Computed values

compound, case, theory, remark, result
bixbyite In2O3, "W_In center, 1 × 10²⁰ cm⁻³ defects in the +3 charge state on C2 indium sites, relaxation time approximation at 300 K, excluding phonon scattering by free carriers", PBEsol (partly with r2SCAN force constants) + T-matrix and Boltzmann transport, the same calculation in r2SCAN missed its lab check on dopants that give free carriers; the defect's scattering is probably a little low, frequency below which phonons contribute 50% of κL 1.2 THz; phonon MFP Λ at κ_cum/κL = 50% 180 nm
amorphous InGaZnO4 with a surface OH density of 6.9 nm⁻², "C atom (bonded to 3 H and N; one of 6 alike) of intact adsorbed SiH(NMe2)3, coverage 0.86 × 10¹⁴ cm⁻²", r2SCAN ΔSCF on r2SCAN+rVV10 geometries, "its lab check passed, but had no case like this; one small patch, and a learned potential made the glass; the surface is metastable, as it has a lower form; at best metastable, as a reacted form is lower", C 1s XPS peak position on a binding-energy scale zeroed at the adsorbate-free surface's vacuum level and calibrated with one measured line 290.33 eV
OH-terminated amorphous HfO2 (6.7 OH nm⁻²), "reaction O-H* + HfCp2Cl2 → O-Hf(C5H5)2Cl* + HCl (HfCp2Cl2 = dichlorobis(cyclopentadienyl)hafnium), 1.19 nm² surface unit cell", HSE06-D3(BJ)//r2SCAN+rVV10, r2SCAN+rVV10 missed its lab check on barriers; one patch of a glass that a learned potential made, activation energy from the adsorbed state 0.90 eV; energy of the transition state with respect to the separated reactants -0.80 eV
polar orthorhombic (Pca21) HfO2 with Gd on 12.5% of the cation sites and Nb on 12.5% of the cation sites, "stress-free, one quasi-random Hf24Gd4Nb4O64 cell, uniform polarization reversal through the tetragonal structure", r2SCAN+rVV10, 4f levels left out, transition-state cell volume normalised by the number of cation sites 33.97 Å3; calculated electronic band gap (at the transition state) 3.58 eV
pristine (100) facet of MgO, "one impact of a neutral 35 eV Ar atom, incident along the normal, on a line that passes 1.09 Å from O at the top and 1.11 Å from Mg at the top, slab at 0 K", r2SCAN molecular dynamics, "one trajectory, not a mean", peak depth of the impinging Ar relative to the slab's highest atom (negative on the vacuum side) 0.49 Å; closest approach d_min of the incident particle to any Mg atom 1.59 Å; closest approach d_min of the incident particle to any O atom 1.70 Å
reaction Ru(tmm)(CO)2* → Ru(tmm)(CO)* + CO* on Al-terminated RuAl(100), tmm: trimethylenemethane, rev-vdW-DF2, "the barrier may be far too high, as the path may not begin at the reactant's lowest pose", "length of the breaking Ru-C bond in the transition state 2.77 Å; transition-state imaginary-mode wavenumber with immobile slab atoms, sign dropped 69 cm-1; q_Bader(ads) at the TS -3.08 e; zero-point energy correction to the forward activation energy -0.02 eV"
*SiH2Cl2 → *SiH2Cl + *Cl over Mo(321), -, harmonic transition-state theory on r2SCAN+rVV10//rev-vdW-DF2, the same calculation in rev-vdW-DF2 missed its lab check on barriers; it probably has a faster way to split; the saddle is mainly another motion than the bond's breaking; further bonds break past the saddle, lg(k_fwd/s⁻¹) at 200 °C 12.2; lg(k_fwd/s⁻¹) at 300 °C 12.3; lg(k_fwd/s⁻¹) at 400 °C 12.4; log10 of the backward rate constant in site⁻¹ s⁻¹ at 300 °C and unit coverages -20.9; log10 of the probability of reaction per surface impingement from the gas at 300 °C 0.0
β-SiC, "Sc_C center, +3 charge state, Sc relaxes to an interstitial-like position next to the vacated site", PBEsol (partly with r2SCAN force constants) + T-matrix, "not checked against measurements; the defect's scattering is probably a little low; a weak resonance can come from the cell's size; from a small supercell, whose images affect the defect strongly", ν_res for phonon scattering 2.3 THz